Calculated properties

formula & symmetry & system & theory & remark & result \\
\hline
Al1 Ga2 In1 P1 Sb3 & Pm, No. 6 & - & MS2 & doubtful: it includes the strain energy of another functional's geometry & mixing enthalpy with respect to Amm2 In$_{2}$Ga$_{2}$PSb$_{3}$ and Amm2 Al$_{2}$Ga$_{2}$PSb$_{3}$ 5.735 meV atom⁻¹ \\
tetragonal scheelite bismuth vanadium tetraoxide & I4$_{1}$/a, #88 & point defect $\mathrm{Ge_{V}}$, on 1 of 4 sublattice sites & r²SCAN+D3(BJ) & - & calculated max. energy gap near E$_{F}$ 2.186 eV; calculated ε(lowest unoccupied) − ε(highest occupied) 0.000 eV \\
Zr$_{3}$PdAu$_{2}$Zn$_{3}$ & P$\bar{6}$2m, #189 & neutral point defect $\mathrm{H_{i}}$, 27-site supercell, all Δμ = 0 relative to the elemental phases & DFT-r2SCAN & doubtful: it includes the strain energy of another functional's geometry & ΔE$_{f}$ 0.01 eV \\
Ti$_{3}$Ru$_{4}$Al & Fmmm, #69 & - & HISS & - & calculated band gap 0.00 eV \\
MgGa$_{5}$(110) & C2/m, #12 & 7.3 Å thin film & DFT-PBEsol & - & average distance from each atom to its closest neighbor 2.619 angstrom; height difference between the highest and lowest nuclei in the film 5.119 angstrom; shortest interatomic distance 2.588 angstrom \\
CoAsO$_{4}$(110) & Imma, #74 & 8.0 Å thin film & DFT-PBEsol & - & ionization potential 6.00 eV \\
L12 TiIr$_{3}$(111) & - & 11.1 Å thin film & DFT-HSE06 & - & D(E) averaged from about 0.2 eV below to about 0.2 eV above E$_{F}$ 0.557 states/eV per atom \\
Mg$_{2}$RhAl$_{3}$ & R$\bar{3}$m, #166 & point defect $\mathrm{Ru_{Rh}}$, on 1 of 4 sublattice sites & PBEsol+DMFT & - & largest paramagnetic-state d-shell local moment at long times 0.076 μ_B; largest equal-time local magnetic moment of any d shell 1.347 μ_B \\
CaRhPtGa$_{2}$(100) & P4/nmm, #129 & 4.2 Å thin film & DFT-r2SCAN & - & surface energy σ 1.29 J m-2 \\
Hf$_{3}$Zr$_{2}$S$_{8}$Te$_{2}$ & - & 2D sheet & HISS & - & ionization potential 5.78 eV \\
MgNiP & P6$_{3}$/mmc, #194 & point defect $\mathrm{Se_{P}}$, on 1 of 8 sublattice sites & DFT-r2SCAN & - & unit-cell edge length a 3.757 angstrom; cell parameter along the c axis 7.390 angstrom; average distance from the impurity site to the 3 nearest atoms 2.266 angstrom; relative change in mean atomic volume 1.415 % \\
Rh2NiZn4 & I4/mmm & Al substituting for Zn, 1 in 16 & vdW-DF2 & doubtful: it includes the strain energy of another functional's geometry & energy of substitution -1.06 eV \\
Sc$_{4}$RhInGa$_{2}$(10$\bar{1}$0) & R$\bar{3}$m, #166 & 4.1 Å thin film & DFT-PBEsol & - & surface energy σ 1.45 J m-2 \\
RuPt$_{2}$Au(11$\bar{2}$0) & R$\bar{3}$m, #166 & 5.5 Å thin film & DFT-PBEsol & - & surface energy σ 2.21 J m-2 \\
TlFeF$_{6}$ & R$\bar{3}$, #148 & - & DFT-r2SCAN & - & unit-cell edge length a 5.145 angstrom; cell parameter along the c axis 14.38 angstrom \\
TaSe2 & P-6m2 & Ga substituting for Ta (site 1 of 3), 6.25% Ga & r²SCAN+D3(BJ) & doubtful & cell parameter along the c axis 25.71 angstrom \\